{"formula": "Si(100)-(2×1), with one Cl on each dimer atom", "case": "etch step (*Si)2(*SiCl)SiCl + HCl(g) → (*Si)(*SiCl)SiCl2 + *SiH (HCl breaking the Si-Si back bond; biaxially strained by +2%), 1.23 nm² cell", "xc": "r2SCAN+rVV10", "remark": "this method missed its lab check on barriers", "reaction barrier measured from the adsorbed initial state [eV]": 1.50, "transition-state energy relative to the separated reactants [eV]": 1.33, "ΔE‡_rev [eV]": 1.34, "overall activation energy (maximum energy increase from any state to any subsequent state) [eV]": 1.50}
{"formula": "amorphous SiO2 with 4.1 OH per 100 Å² of surface", "case": "reaction CHO2* + H2O → HCOOH + OH* at a full inhibitor layer of HCOOH (bound by HCOOH + OH* → CHO2* + H2O; 4.1 per nm²), 1.45 nm² surface unit cell", "xc": "HSE06-D3(BJ)//r2SCAN+rVV10", "remark": "r2SCAN+rVV10 missed its lab check on layers' densities and losses; one patch of a glass that a learned potential made; the reference surface relaxed to a lower form; the slab has a lower form", "energy barrier with respect to the adsorbed state [eV]": 0.38, "transition-state energy relative to the separated reactants [eV]": -0.17, "reaction energy with the products still adsorbed, referenced to the separated reactants [eV]": -0.77, "ΔE_rxn (separated reactants → separated products) [eV]": -0.29, "byproduct desorption energy, E_des [eV]": 0.48}